* diamond cubic Si, complex formed by substitutional B and a monovacancy, charge 0, spin 1/2, about Cs symmetry, nucleus: Si with 4 Si at 2.34 to 2.38 Å, 5.94 Å from the atom with the most spin, mean of 2 alike: PBEsol on HSE06 geometries spin-up minus spin-down electron count in the atom's Voronoi cell 0.026 electrons